DFT results

rev-vdW-DF2 predicts that the reaction MoO2F2* + AlH2* → AlH2F* + MoO2F* on Mo(110) (remark: this method missed its lab check; a lower path, on which other bonds change too, may exist) has an activation barrier from reactants adsorbed at infinite separation of 0.51 eV.

r²SCAN+rVV10//rev-vdW-DF2 predicts that the reaction Ti(CH3)2Cl2* + H* → Ti(CH3)Cl2* + CH4* on Al-terminated γ-TiAl(110) (remark: the same calculation in rev-vdW-DF2 missed its lab check; the slab's lower magnetic state isn't used) has an activation barrier from reactants adsorbed at infinite separation of 1.57 eV.

rev-vdW-DF2 predicts that the surface step Al(CH3)2* + TiBr4* → Al(CH3)2Br* + TiBr3* on the aluminum-terminated (110) face of Al3Ti (remark: this method missed its lab check; the program warned about an electronic state; further bonds break past the saddle) has an activation barrier from reactants adsorbed at infinite separation of 0.34 eV.

optB88-vdW//rev-vdW-DF2 gives the PtF6(a) + H(a) → PtF5(a) + HF(a) step at the silicon-terminated (011) plane of PtSi (indexed with b < a < c) (remark: the same calculation in rev-vdW-DF2 missed its lab check; the path may rise further; only an estimate, as no saddle converged; further bonds break past the saddle) an activation barrier from reactants adsorbed at infinite separation of 1.08 eV.